Mg2CdZn3O6 in #156, biaxially strained by +1% in the (0001) plane | DFT-PBE | mean electron mass: 0.21 electron masses
BaSrTi2O6 in #6, biaxially strained by +0.8% in the (100) plane | TPSS | mean electron mass: 0.62 electron masses
Ag2O3 in #43, -1.5% uniaxial strain parallel to [001] | DFT-PBEsol (remark: doubtful) | mean electron mass: 0.91 electron masses
Hf2SnGeO8 in #65, biaxially strained by +1.5% in the (010) plane | mBJ | mean electron mass: 0.40 electron masses
HfSn3O8 in #47, under 6 GPa pressure | DFT-PBE | mean electron mass: 0.21 electron masses
Al2S2Te in #109 | DFT-PBEsol | mean electron mass: 0.37 electron masses
InGaAl2O6 in #8, +1% biaxial (001) strain at constant perpendicular cell length | DFT (LDA) | mean electron mass: 0.29 electron masses
ZrSnS3Se in #156, +0.75% uniaxial strain parallel to [1-100] | vdW-DF (remark: doubtful) | mean electron mass: 0.46 electron masses
high cristobalite (SiO2), under 3 GPa pressure | DFT-PBEsol | mean electron mass: 0.60 electron masses [lab value: SiO2 (amorphous): electron mass 0.5 m_e (film, tunnelling effective mass, thermally grown thin oxide, Fowler-Nordheim tunnelling)]
rock salt BaS in #225 | DFT-PBE | mean electron mass: 0.44 electron masses
Sb3AsSe3 in #160, -1.2% uniaxial strain parallel to [1-100] | PBE+D3 (remark: doubtful) | mean electron mass: 1.30 electron masses
InS, freestanding sheet, uniaxial ΔL/L0 = -1.5% along the in-plane direction orthogonal to a shortest lattice vector | DFT-PBE | mean electron mass: 0.25 electron masses